Calculated properties

Task: estimate the DFT (PBEsol) result for HgZn5S4Te2 (space group No. 8).
Answer: lowest optical phonon at the zone centre (negative if imaginary) 34.22 cm⁻¹

Q: What does DFT (r2SCAN) give for LiTi2IO6 (space group No. 146)?
A: The lowest optical phonon at the zone centre (negative if imaginary) is 40.06 cm⁻¹.

Task: estimate the MACE-MPA-0 (machine-learned potential) result for LaCu2Al3 (space group No. 191).
Answer: lowest optical phonon at the zone centre (negative if imaginary) 105.0 cm⁻¹

Q: What does GAM give for CsBiSTe (space group No. 160)?
A: The lowest optical phonon at the zone centre (negative if imaginary) is 17.12 cm⁻¹, the mean electronic relative permittivity is 9.010 and the long-wavelength refractive index (mean over directions) is 3.002.

Task: estimate the rVV10 result for Sc2CF2 (space group No. 166) (+2.25% isotropic strain within the (0001) plane).
Answer: lowest optical phonon at the zone centre (negative if imaginary) 159.5 cm⁻¹

Q: What does DFT (r2SCAN) give for Pd5Mg (space group Cmmm)?
A: The lowest optical phonon at the zone centre (negative if imaginary) is 116.2 cm⁻¹.

Q: What does PET-OMat-S (machine-learned potential) give for Cd3In3Bi3SeS2 (space group Cm)?
A: The lowest optical phonon at the zone centre (negative if imaginary) is 26.37 cm⁻¹.

Task: estimate the PET-OMat-S (machine-learned potential) result for RhAl7 (space group P4/mmm).
Answer: lowest optical phonon at the zone centre (negative if imaginary) 75.40 cm⁻¹

Q: What does MACE-MPA-0 (machine-learned potential) give for Li2YAlSe2S2 (space group No. 5)?
A: The lowest optical phonon at the zone centre (negative if imaginary) is 68.12 cm⁻¹.

Task: estimate the PET-OMAD-S (machine-learned potential) result for Sn5Ge4Si3 (space group P3m1).
Answer: lowest optical phonon at the zone centre (negative if imaginary) 20.15 cm⁻¹

Q: What does DFT (PBEsol) give for stannite Cu2MnSnSe4 (+1% isotropic strain within the (001) plane)?
A: The lowest optical phonon at the zone centre (negative if imaginary) is 53.91 cm⁻¹.

Q: What does hybrid DFT (HSE06) give for MgNiO2 (space group No. 141) (+2% (001) biaxial strain, out-of-plane dimension fixed) (remark: not the ground state)?
A: The lowest optical phonon at the zone centre (negative if imaginary) is 192.8 cm⁻¹.

Q: What does PET-OMat-S (machine-learned potential) give for Zr8Fe3Ni (space group No. 89)?
A: The lowest optical phonon at the zone centre (negative if imaginary) is 79.64 cm⁻¹.

Q: What does rVV10 give for V2TiReS8 (space group Pmm2)?
A: The lowest optical phonon at the zone centre (negative if imaginary) is 27.50 cm⁻¹.

Task: estimate the DFT (r2SCAN) result for Cd2SnSiBi4 (space group I-42m).
Answer: lowest optical phonon at the zone centre (negative if imaginary) 13.77 cm⁻¹

Q: What does DFT (r2SCAN) give for InGa2SbAs4 (space group No. 25)?
A: The lowest optical phonon at the zone centre (negative if imaginary) is -34.51 cm⁻¹.